Computed values

Bis(ethylcyclopentadienyl)ruthenium adsorbed on a full inhibitor layer of butyltrihydroxysilane (bound by Si(nBu)(OH)3 → SiC4H11O3* + H*; 2.8 per nm²), less one molecule per cell, on methylated amorphous SiO2 (a model of SiOCH), with 2.8 Si-CH3 and 1.4 OH per nm² (1.45 nm² cell) was studied in ωB97M-V//r2SCAN+rVV10 (remark: not checked against measurements; one patch of a glass that a learned potential made; the slab may have a lower form), where its molecular adsorption energy (negative if bound) equals -1.03 eV.